Computed values

[HSE06 hybrid DFT] Ti2MnSe3S3 (Cm, monoclinic) (remark: doubtful: it includes the strain energy of another functional's geometry): excess enthalpy over a mechanical mixture of C2/m Ti2MnSe6 and C2/m Ti2MnS6 = -9.860 meV/atom